Calculations on the vacancy left by removing a top Zn atom (originally bonded to 4 Cl) and 2 Cl on exposed (100) plane of delta-phase ZnCl₂ (1.82 nm² surface cell) with HSE06-D3(BJ)//r2SCAN+rVV10 (remark: not checked against measurements) yield a change in energy once the other metal atoms can change sites of -0.80 eV.